Computed values

According to r2SCAN, Ca2Rh3IrSi4 (P-4m2, tetragonal) has a mean Bader charge (Ca) of 1.42 e, a mean Bader charge (Rh) of -1.31 e, a mean Bader charge (Ir) of -1.69 e and a mean Bader charge (Si) of 0.70 e.
According to r²SCAN+U, Na2Li2MoO4 (P-1, triclinic) has a mean Bader charge (Na) of 0.86 e, a mean Bader charge (Li) of 0.88 e, a mean Bader charge (Mo) of 2.25 e and a mean Bader charge (O) of -1.43 e.
At the r2SCAN level, La5Rh4 (Pnma, orthorhombic) shows a mean Bader charge (La) of 1.23 e and a mean Bader charge (Rh) of -1.54 e.
At the r2SCAN level, Mn2FeRh9 (P4/mmm) shows a mean Bader charge (Mn) of 0.92 e, a mean Bader charge (Fe) of 0.79 e and a mean Bader charge (Rh) of -0.29 e.
At the r2SCAN level, NbCoP (P21/m, monoclinic) shows a mean Bader charge (Nb) of 1.26 e, a mean Bader charge (Co) of -0.11 e and a mean Bader charge (P) of -1.16 e.
According to r2SCAN, Y4CoZn (C2/c, monoclinic) has a mean Bader charge (Y) of 1.13 e, a mean Bader charge (Co) of -2.33 e and a mean Bader charge (Zn) of -2.20 e.
At the r2SCAN level, CaIrSb (Pnma, orthorhombic) shows a mean Bader charge (Ca) of 1.39 e, a mean Bader charge (Ir) of -1.39 e and a mean Bader charge (Sb) of 0.00 e.
At the r2SCAN level, Rb2KHoF6 (P21/c, monoclinic) shows a mean Bader charge (Rb) of 0.91 e, a mean Bader charge (K) of 0.89 e, a mean Bader charge (Ho) of 2.33 e and a mean Bader charge (F) of -0.84 e.
According to r²SCAN+rVV10, SrHgAl2Br8 (R-3) has a mean Bader charge (Sr) of 1.62 e, a mean Bader charge (Hg) of 0.00 e, a mean Bader charge (Al) of 2.36 e and a mean Bader charge (Br) of -0.79 e.
According to r²SCAN+U, V5O12 (P21/c, monoclinic) has a mean Bader charge (V) of 2.34 e and a mean Bader charge (O) of -0.98 e.
According to r2SCAN, Cs2EuF5 (C2/m, monoclinic) has a mean Bader charge (Cs) of 0.92 e, a mean Bader charge (Eu) of 2.26 e and a mean Bader charge (F) of -0.82 e.
According to r2SCAN, LaMgPdGe2 (I-4m2, tetragonal) has a mean Bader charge (La) of 1.50 e, a mean Bader charge (Mg) of 1.58 e, a mean Bader charge (Pd) of -0.90 e and a mean Bader charge (Ge) of -1.08 e.
At the r²SCAN+U level, FrCr(CO3)2 (R-3, rhombohedral) shows a mean Bader charge (Fr) of 0.93 e, a mean Bader charge (Cr) of 1.98 e, a mean Bader charge (C) of 2.38 e and a mean Bader charge (O) of -1.28 e.
At the r2SCAN level, Fr2RbZrOF5 (I4mm, tetragonal) shows a mean Bader charge (Fr) of 0.93 e, a mean Bader charge (Rb) of 0.89 e, a mean Bader charge (Zr) of 2.71 e, a mean Bader charge (O) of -1.30 e and a mean Bader charge (F) of -0.83 e.
According to r2SCAN, MnFePd4 (Cmmm, orthorhombic) has a mean Bader charge (Mn) of 0.89 e, a mean Bader charge (Fe) of 0.71 e and a mean Bader charge (Pd) of -0.40 e.
According to r2SCAN, Zr2Mo4In3C3 (C2/c, monoclinic) has a mean Bader charge (Zr) of 1.66 e, a mean Bader charge (Mo) of 0.76 e, a mean Bader charge (In) of -0.45 e and a mean Bader charge (C) of -1.67 e.
At the r2SCAN level, Mg2Rh4Zn2B (I4/mmm, tetragonal) shows a mean Bader charge (Mg) of 1.61 e, a mean Bader charge (Rh) of -0.91 e, a mean Bader charge (Zn) of 0.23 e and a mean Bader charge (B) of -0.03 e.
At the r2SCAN level, Fe4Ni15Ge (P4/mmm, tetragonal) shows a mean Bader charge (Fe) of 0.53 e, a mean Bader charge (Ni) of -0.15 e and a mean Bader charge (Ge) of 0.16 e.
At the r2SCAN level, Sc3InCN (P-3m1, trigonal) shows a mean Bader charge (Sc) of 1.68 e, a mean Bader charge (In) of -0.98 e, a mean Bader charge (C) of -2.08 e and a mean Bader charge (N) of -1.97 e.
According to r2SCAN, NbMo4Ir5 (P4/mmm, tetragonal) has a mean Bader charge (Nb) of 1.14 e, a mean Bader charge (Mo) of 0.87 e and a mean Bader charge (Ir) of -0.93 e.
At the r2SCAN level, Ca3Ag8Bi (R3m, rhombohedral) shows a mean Bader charge (Ca) of 1.38 e, a mean Bader charge (Ag) of -0.46 e and a mean Bader charge (Bi) of -0.49 e.
At the r2SCAN level, Nb2Ru3Ge2 (R3m, rhombohedral) shows a mean Bader charge (Nb) of 1.33 e, a mean Bader charge (Ru) of -0.82 e and a mean Bader charge (Ge) of -0.11 e.
According to r2SCAN, EuGdMg2 (P4/mmm) has a mean Bader charge (Eu) of 0.82 e, a mean Bader charge (Gd) of 0.52 e and a mean Bader charge (Mg) of -0.67 e.
At the r²SCAN+rVV10 level, CsKCdCl4 (P21/m, monoclinic) shows a mean Bader charge (Cs) of 0.88 e, a mean Bader charge (K) of 0.87 e, a mean Bader charge (Cd) of 1.12 e and a mean Bader charge (Cl) of -0.72 e.
At the r2SCAN level, Pd3Ge (Immm, orthorhombic) shows a mean Bader charge (Pd) of -0.19 e and a mean Bader charge (Ge) of 0.57 e.
At the r2SCAN level, ZnZr2F11 (C2/c, monoclinic) shows a mean Bader charge (Zn) of 1.57 e, a mean Bader charge (Zr) of 2.91 e and a mean Bader charge (F) of -0.67 e.
According to r2SCAN, Sr21In8Pb7 (Fm-3m, cubic) has a mean Bader charge (Sr) of 1.29 e, a mean Bader charge (In) of -1.33 e and a mean Bader charge (Pb) of -2.36 e.
At the r2SCAN level, La2Ag3In (Fmmm, orthorhombic) shows a mean Bader charge (La) of 1.39 e, a mean Bader charge (Ag) of -0.75 e and a mean Bader charge (In) of -0.54 e.
According to r²SCAN+rVV10, C26H18Br2Cl2CuN4O6S2 (P-1, triclinic) has a mean Bader charge (Br) of -0.06 e and a mean Bader charge (Cl) of -0.25 e.
According to r2SCAN, La4Rh2Au (I-42d, tetragonal) has a mean Bader charge (La) of 1.27 e, a mean Bader charge (Rh) of -1.77 e and a mean Bader charge (Au) of -1.52 e.
According to r2SCAN, Nb5V (Cmmm, orthorhombic) has a mean Bader charge (Nb) of -0.04 e and a mean Bader charge (V) of 0.18 e.
At the r²SCAN+U level, SrCr2O4 (P21/m, monoclinic) shows a mean Bader charge (Sr) of 1.59 e, a mean Bader charge (Cr) of 1.84 e and a mean Bader charge (O) of -1.32 e.